Calculated properties

B3LYP-D4/C-PCM with 12 explicit outer waters run on [VF3(H2O)3](aq), octahedral, triplet finished: mean bond length ⟨V–F⟩ = 1.916 Å, V–water bond distance (avg.) = 2.080 Å, no. of H-bonds donated to outer H₂O = 6, count of accepted hydrogen bonds from outer-sphere water = 6
B3LYP-D4/C-PCM with 12 explicit outer waters run on aqueous [VF4(H2O)2]²⁻ ion, octahedral, quartet finished: mean bond length ⟨V–F⟩ = 2.101 Å, V–water bond distance (avg.) = 2.226 Å, no. of H-bonds donated to outer H₂O = 4, count of accepted hydrogen bonds from outer-sphere water = 11
B3LYP-D4/C-PCM with 12 explicit outer waters run on aqueous [VOF3(OH)(H2O)]⁻, octahedral, singlet finished: mean bond length ⟨V–F⟩ = 1.866 Å, average V–O(oxo) bond length = 1.570 Å, average V–OH bond length = 1.797 Å, V–water bond distance (avg.) = 2.555 Å, no. of H-bonds donated to outer H₂O = 3, count of accepted hydrogen bonds from outer-sphere water = 7
B3LYP-D4/C-PCM with 12 explicit outer waters run on [VF2(H2O)4](aq), octahedral, quartet finished: mean bond length ⟨V–F⟩ = 2.088 Å, V–water bond distance (avg.) = 2.190 Å, no. of H-bonds donated to outer H₂O = 8, count of accepted hydrogen bonds from outer-sphere water = 7